First-principles data

Ba2Sn (space group Pnma) was studied in DFT-r2SCAN, where its formation energy equals -0.8 eV per atom.
PbSrO$_{2}$ (space group P2$_{1}$/m, #11) was studied in r2SCAN+rVV10, where its formation energy equals -2.1 eV per atom.
Within DFT-r2SCAN, Y$_{4}$CAsS$_{2}$ (space group I4/mmm, #139) is found to have a plasma frequency of 3.67 eV, a rms Fermi velocity of 7.33 ×10⁵ m/s, a resistivity times mean free path of 26.9 ×10⁻¹⁶ Ω m², a lowest plasma frequency of 3.50 eV, a highest plasma frequency of 3.75 eV and a resistivity times mean free path along best axis of 25.3 ×10⁻¹⁶ Ω m².
Within DFT-r2SCAN, UCr$_{2}$Rb$_{2}$O$_{10}$ (space group P-1, #2) is found to have an elastic constant (C45) of -2.9 GPa, an elastic constant (C46) of 1.4 GPa and an elastic constant (C56) of -1.1 GPa.
Mg2FeSbO6 (space group P21/m) was studied in r2SCAN+U, where its bulk modulus equals 179 GPa.
Ag$_{2}$PtPd$_{3}$ (space group P2$_{1}$/m, #11) was studied in DFT-r2SCAN, where its reflectance (450 nm) equals 58 %, its reflectance (550 nm) equals 64 %, its reflectance (633 nm) equals 66 % and its reflectance (650 nm) equals 67 %.
Within r2SCAN+rVV10, AlMnCu$_{2}$Te$_{4}$ (space group I-42m, #121) is found to have a magnetisation of 0.21 T and a spin polarisation at Fermi level of 96 %.
Within r2SCAN+rVV10, Zr2PSe2 (space group R-3m) is found to have a resistivity times mean free path along worst axis of 127 ×10⁻¹⁶ Ω m².